Calculated properties

With transition-state theory on optB88-vdW//r²SCAN+rVV10 (no better than guessing on published processes), we obtain for the initial uptake of MoO2Cl2 after the inhibitor pyridine (100 Pa; a full layer wherever it stays) on clean Mo(110) vs. amorphous HfO₂ with 6.7 OH/nm² (precursor partial pressure 10 Pa) (remark: r2SCAN+rVV10 missed its lab check on sticking probabilities; first steps on ideal surfaces, not a film's selectivity; one patch of a glass that a learned potential made; this approach missed its lab check on selectivity; uptake on Mo(110) is rough) a lg of the substrate-to-substrate uptake rate ratio, Mo(110) divided by HfO₂, T = 250 °C of -3.1, a lg of the substrate-to-substrate uptake rate ratio, Mo(110) divided by HfO₂, T = 400 °C of -3.5 and a lg of the substrate-to-substrate uptake rate ratio, Mo(110) divided by HfO₂, T = 550 °C of -3.6. With HISS, we obtain for an O vacancy in amorphous InGaZnO4 (cooled at 270 K/ps) (168-atom sample no. 2) (remark: a learned potential made the glass; not checked against measurements; corrected for the glass's own relaxation) an activation energy for long-range migration out of the deepest trap site, charge +2 of 2.03 eV. With r²SCAN with HSE06 band edges, we obtain for cobalt in an interstitial position in ferroelectric orthorhombic HfO₂ (remark: a lower state may be missing) a ZPL position for electron capture by a center of charge +2 of 3.49 eV, a Franck-Condon shift d_FC for capture of an electron by a center of charge +2 of 1.22 eV, an average phonon energy for electron capture in charge state +2 of 69 meV, a lower bound on the HR factor for electron capture at charge +2 of 17.6, a classical energy barrier to non-radiative electron capture by the defect in charge state +2 of 1.06 eV and a PL FWHM (300 K, electron capture, initial charge +2) of 0.73 eV. Calculations on the transition state of the gas-phase protolysis Rh(Me-amd)(CO)2 + HCOOH → Rh(HCOO)(CO)2 + HMe-amd (singlet path; HMe-amd: N,N'-dimethylacetamidine, Me-amd: N,N'-dimethylacetamidinate) with ωB97X-D3(BJ) yield a H···N separation in the nascent bond of 1.11 Å and a forming-bond H-N Mayer BO of 0.69. Calculations on an ordered monolayer of the phosphonic acid C8H19O3P (R-PO(OH)2 → RPO3H* + ½ H2, R = octyl) on clean Ru(0001) single-crystal surface (grafting density 3.17 molecules/nm², 1 per simulation cell) with optB88-vdW on rev-vdW-DF2 geometries (remark: this kind of calculation missed its lab check; such changes were mostly too negative; noisy by about 0.05 eV) yield a work function difference (coated minus uncoated) of -2.07 eV. Calculations on CrB-type NiB with r²SCAN + Boltzmann transport (remark: this method missed its lab check) yield an electron-phonon resistivity at 295 K along [100] of 11.6 μΩ·cm, a phonon-limited electrical resistivity along b at 295 K of 9.34 μΩ·cm, a phonon-limited electrical resistivity along c at 295 K of 8.17 μΩ·cm and a phonon-limited electrical resistivity at 295 K, averaged over directions of 9.51 μΩ·cm. With r2SCAN, we obtain for an O atom (bonded to 4 In at 2.10 to 2.26 Å) in amorphous multicomponent oxide with In, Ga and Zn cations in a mole ratio of 2:1:1 (pristine structure from quench run 5) (remark: such values missed their lab check; a learned potential made the glass; the sign means little, as η is near 1) a ¹⁷O quadrupolar coupling constant C_Q of 1.84 MHz and an EFG tensor asymmetry of 0.95. Calculations on MeOH adsorbed on AlN(0001), with NH2 on three in four of the top Al atoms and NH3 on the rest (molecular adsorption, coverage 1.00 nm⁻²) with r²SCAN+rVV10 (remark: not checked against measurements; the slab has an unscreened polarization field) yield an adsorption energy, defined as E(adsorbate/surface) − E(surface) − E(free adsorbate) of -0.43 eV. Calculations on the reaction O-H* + Mo(NtBu)2(NMe2)2 → O-Mo(NtBu)2(NMe2)* + HNMe2 (Mo(NtBu)2(NMe2)2 = bis(tert-butylimido)bis(dimethylamido)molybdenum) at a full inhibitor layer of butylphosphonic acid (bound by BuPO3H2 + OH* → PC4H10O3* + H2O; 5.4 per nm²), less one molecule per cell, on amorphous Al₂O₃ film surface with an areal OH density of 7.2/nm² (surface cell area 1.11 nm²) with rev-vdW-DF2//r²SCAN+rVV10 (remark: not checked against measurements; from a constrained structure, not a true saddle; one patch of a glass that a learned potential made; the reference layer relaxed to a lower form; the slab has a lower form) yield a transition-state energy relative to the separated reactants of 8.25 eV and a shift of the transition-state energy by the inhibitor, inhibited less uninhibited surface, each at its best site of 9.14 eV. With HSE06 on r²SCAN+rVV10 geometries, we obtain for AlN in the flat-layer P6_3/mmc-type hexagonal structure (planarity imposed), 8.33% of cation sites occupied by Sc (zero external stress, random alloy modelled by one Al₄₄Sc₄N₄₈ SQS) (remark: this method missed its lab check) a calculated band gap E_g (counting any defect levels) of 4.17 eV. Calculations on the reaction Hf(NEtMe)4 → Hf(NEtMe)3* + NEtMe* (dissociative adsorption) on m-ZrO₂(-111) (clean) (1.33 nm² supercell) with HSE06-D3(BJ)//r²SCAN+rVV10 (remark: r2SCAN+rVV10 missed its lab check on barriers; a lower path may exist; a more strongly bound state lies off this path; crowded by its periodic images) yield a surface reaction barrier from the adsorbed reactant, E_act of 0.85 eV and an effective energy barrier (largest climb from any state to any later state on the path) of 0.85 eV. With r2SCAN, we obtain for tetragonal CsCu₄S₃ [P4/mmm] (r²SCAN geometry) a v_F (Fermi-surface average) of 2.53 ×10⁵ m/s. With r2SCAN, we obtain for phosphorus at the coincidence-lattice interface of molybdenum (110) with the nitrogen-terminated (111) face of TiN (1 solute per 0.98 nm², 14:13 surface unit cell match, twist angle 0.8°, TiN strain 0.2% and -2.7%) (remark: not checked against measurements; an idealized interface, with no sites tried inside the TiN; the fracture surfaces are metastable) a surface segregation energy, substitutional solute in bulk Mo to the Mo fracture surface, negative if bound of -2.48 eV. Calculations on the Mg–Pd pair (neutral atoms, isolated) (different orbitals for different spins, lowest state found) with scalar-relativistic r²SCAN yield a N_α − N_β at R = 0.5 Å of 2, a N_α − N_β at R = 0.6 Å of 2, a N_α − N_β at R = 0.7 Å of 2, a N_α − N_β at R = 0.8 Å of 2, a N_α − N_β at R = 0.9 Å of 2 and a N_α − N_β at R = 1 Å of 2. With harmonic transition-state theory on RPBE//rev-vdW-DF2, we obtain for decomposition of chemisorbed SiBr into bromine and silicon adatoms on Mo(110) pre-covered with 14.3 silicon atoms per nm² (supercell area of 1.12 nm²) (remark: the surface itself rearranges; a lower path, on which other bonds change too, may exist) a log10 k_fwd (s⁻¹) at 200 °C of 2.7, a log10 k_fwd (s⁻¹) at 300 °C of 4.5 and a log10 k_fwd (s⁻¹) at 400 °C of 5.7. With r²SCAN+rVV10, we obtain for ZrO₂ in the tetragonal P42/nmc structure with Nb replacing 3.12% of the cations and N replacing 1.56% of the anions (zero external stress, random alloy modelled by one Zr₃₁NbO₆₃N SQS) a mean Bader net atomic charge on niobium of 2.72 e, a mean Bader net atomic charge on zirconium of 2.70 e, a mean Bader net atomic charge on oxygen of -1.35 e and a mean Bader net atomic charge on nitrogen of -1.55 e. Calculations on a free-standing fluorite (Fm-3m) CeO₂(110) slab with 12 cation layers (unpassivated) with r²SCAN+rVV10 (remark: not checked against measurements) yield an average bond distance in metal layer 1 counting inward from the surface (mean of top and bottom) of 2.274 Å, an average bond distance in metal layer 2 counting inward from the surface (mean of top and bottom) of 2.351 Å, an average bond distance in metal layer 3 counting inward from the surface (mean of top and bottom) of 2.348 Å, an average bond distance in metal layer 4 counting inward from the surface (mean of top and bottom) of 2.351 Å, an average bond distance in metal layer 5 counting inward from the surface (mean of top and bottom) of 2.349 Å and an average bond distance in metal layer 6 counting inward from the surface (mean of top and bottom) of 2.350 Å. Calculations on the gas-phase dissociative ionization e⁻ + Te(OH)(OEt) → Te(OH)⁺ + OEt + 2 e⁻ with PBE0-D3(BJ)//ωB97X-D3(BJ) (remark: not checked against measurements; a structure keeps a stray imaginary mode) yield a thermochemical threshold at 0 K of 10.78 eV. With PBEsol, we obtain for Co(2 ML)/Cu(111) (pseudomorphic) (remark: the added element's arrangement is assumed) a work function Φ of 5.04 eV. Calculations on an interstitial O₂ molecule in 5:1:6 amorphous In-Ga-Zn oxide (ratio In:Ga:Zn) with HSE06 (relaxed in HSE06) (remark: a learned potential made the glass; not checked against measurements, and a related check on crystals missed) yield a SD of ε(0/-1) over sites next to voids of 0.05 eV. Calculations on a fluorine dopant on an oxygen site in quartz-type GeO₂ (charge 0, spin 1/2, about C1 symmetry, nucleus: O with 2 Ge at 1.74 to 1.77 Å, 1.77 Å from the atom with the most spin) with HSE06 (remark: this charge is never the stable one) yield a principal component of A(¹⁷O) with the smallest absolute value of -63.2 MHz, an intermediate-magnitude principal value of the ¹⁷O hyperfine tensor of -64.0 MHz, a largest-magnitude principal value of the ¹⁷O hyperfine tensor of -125 MHz and a core contribution to the ¹⁷O Fermi contact term of 15.8 MHz. With r²SCAN+rVV10//rev-vdW-DF2, we obtain for SiFI₂(ads) → SiI₂(ads) + F(ads) on C54-TiSi₂(131) (Si/Ti termination, a < b < c) (remark: the same calculation in rev-vdW-DF2 missed its lab check; the barrier may be far too high, as the path may not begin at the reactant's lowest pose; further bonds break past the saddle) an activation energy from the adsorbed reactant of 0.58 eV. Calculations on the aqueous cleavage of the Zn-O bond of Zn(OH)(H2O)2-OSn(OH)3 (a cluster model of an oxide of In, Ga, Zn or Sn, such as IGZO or ITO) by F⁻ (3 extra explicit H2O, [etchant] = 1 M, incoming ligand coordinates to the metal first) with PBE0-D3(BJ)/SMD//B3LYP-D4 (remark: this method missed its lab check; the change with temperature is unreliable; the metal has fewer neighbors than in many solids, so may react far more easily than its film; the metal may hold too few waters; ωB97M-V's barriers on metals are below measured ones; forms with a further bridge, which can be much lower, were left out) yield a log10 of the Eyring rate constant per bond (s⁻¹) at 80 °C and 1 M etchant of 7.5. With LAK on r²SCAN geometries, we obtain for an O vacancy (charge +1; the missing O was bonded to 1 In and 2 Ga; nearest metals Ga at 1.8 Å, Ga at 1.8 Å, In at 2.5 Å, Ga at 3.0 Å and Zn at 3.2 Å) in amorphous multicomponent oxide with In, Ga and Zn cations in a mole ratio of 1:3:2 (remark: not checked against measurements; a learned potential made the glass; this form is never the stable one in HSE06) an overall ESR hyperfine broadening from In, Ga and H nuclei (standard deviation σ) of 46.6 mT, a standard deviation σ of the entire In, Ga and H hyperfine pattern in ESR after removing the nucleus with the largest contribution of 25.7 mT and a normalized participation ratio of the spin density (~170-atom cell) of 0.048. With ωB97M-V//PBE0-D3(BJ), we obtain for the gas-phase reaction SiCl3OCH(CH2N(CH3)2)(CH3) → CH3N(CH2)CH3 + SiCl3OCHCH3 (remark: not checked against measurements) a ΔH_rxn at 298 K of 342.5 kJ/mol. Calculations on a 4-atom Sn cluster on α-cristobalite SiO2(101) with 4.9 F per nm² (lowest form found, unreacted with the surface) with HSE06+D3(BJ)//r²SCAN+rVV10 (remark: the same calculation in r2SCAN+rVV10 missed its lab check; the flat form isn't level) yield a cluster binding energy per atom vs. separated adatoms on the surface (positive = bound) of 2.05 eV, an E_b/n relative to isolated gas-phase atoms (positive = bound) of 2.41 eV and an energy cost of dividing into two surface-bound clusters with 2 and 2 atoms of 3.77 eV. Calculations on the gas-phase reaction Y(NEt2)3 + NH3 → Y(NH2)(NEt2)2 + HNEt2 with PBE0-D3(BJ) yield a magnitude of the imaginary frequency at the transition state of 1250 cm^-1, a r‡(N···H), breaking of 1.275 Å, a r‡(Y···N), breaking of 2.364 Å, a N···H separation in the TS structure for the nascent bond of 1.364 Å and an Y···N separation in the TS structure for the nascent bond of 2.373 Å. Calculations on copper diffusion by exchange with a vacancy in cubic CoSi₂ [Fm-3m] (substitutional on the Si site, paired with a Si vacancy, chemical potentials limited by the elemental phases or spontaneous vacancy formation, competing compounds neglected) with RPBE on r²SCAN geometries (remark: the same calculation in r2SCAN missed its lab check; a structure wasn't relaxed in its final electronic state; diffusion in real samples may be far faster) yield a Q with thermal equilibrium vacancies (Co-rich limit) of 2.54 eV and a Q with thermal equilibrium vacancies (Si-rich limit) of 3.16 eV. With scalar-relativistic r²SCAN, we obtain for an isolated pair of neutral P and Ni atoms (lowest electronic state found, spin-unrestricted) a ⟨S²⟩ at 1.8 Å of 0.81. Calculations on interstitial H in non-crystalline Ga-Zn oxide of metal ratio Ga:Zn = 5:1 (174-atom model no. 7) with DD-PBE0 + transition-state theory with r²SCAN prefactors (remark: a learned potential made the glass; the activation energy is too high, to judge by measurements) yield a base-10 logarithm of the defect diffusivity in cm²/s at 100 °C in the +1 charge state of -17.3, a base-10 logarithm of the defect diffusivity in cm²/s at 200 °C in the +1 charge state of -13.9, a base-10 logarithm of the defect diffusivity in cm²/s at 300 °C in the +1 charge state of -11.8 and a base-10 logarithm of the defect diffusivity in cm²/s at 400 °C in the +1 charge state of -10.3. Calculations on the gas-phase reaction [PbI2]2 → 2 PbI2 with a collision-limit estimate on PBE0-D3(BJ) (remark: not checked against measurements) yield a maximum possible log10 k∞ at 200 °C, k∞ in s⁻¹ of 6.0, a maximum possible log10 k∞ at 300 °C, k∞ in s⁻¹ of 8.4 and a maximum possible log10 k∞ at 400 °C, k∞ in s⁻¹ of 10.1. With r2SCAN, we obtain for cubic Ge [Fd-3m] (tensile loading in the [221] direction, uniaxial stress state) an elastic strain energy per atom under a tensile strain of 15% of 169.2 meV per atom, an elastic strain energy per atom under a tensile strain of 17.5% of 216.3 meV per atom, an elastic strain energy per atom under a tensile strain of 20% of 264.6 meV per atom, an elastic strain energy per atom under a tensile strain of 22.5% of 312.5 meV per atom, an elastic strain energy per atom under a tensile strain of 25% of 359.3 meV per atom and an elastic strain energy per atom under a tensile strain of 27.5% of 398.6 meV per atom.